DFT results

According to WC, CsVCl6(010) (C2/m) (10.3 Å film) has an electron affinity of 6.10 eV.
According to r²SCAN, Au on the Zn site in Y4Ag3Zn (P4/mmm) (1 in 4) has a density of states within about 0.4 eV of the Fermi level of 0.691 states/eV per atom.
According to r²SCAN, neutral antisite Te on the Y sublattice (next to 3 Se and 3 Te) in Y8ZnTe4Se3 (R-3m) (32-atom cell) has a density of states within about 0.4 eV of the Fermi level of 0.336 states/eV per atom.
According to PET-OMAD-S+D3(BJ) (machine-learned potential), a sheet of WSTe (Pmma) (2 layers) has a cleavage energy of 0.96 J/m².
At the SG4 level, a (100)-oriented film of Ba2Cu2O3 (about 13 Å thick (on the ordered crystal's own axes), with Ca for the outermost Ba) shows an electron affinity of 2.42 eV.
According to r²SCAN, Te on the As site (next to 3 Al and 1 In) in In2Al2AsSb3 (Cm) (1 in 6) (remark: doubtful) has a net spin moment of the cell of 0.333 μB and a largest spin moment on one atom of 0.036 μB.
According to GGA-PBEsol, the (10-11) surface of Y3Pd3Ag2 (P63/mcm) (11.0 Å film) has a surface energy of 1.35 J/m².
According to GGA-PBEsol, Cd substituting for In (next to 3 Ag and 9 In) in Ag3In4Sn (P3m1) (1 in 16) (remark: doubtful) has a density of states within about 0.4 eV of the Fermi level of 0.358 states/eV per atom.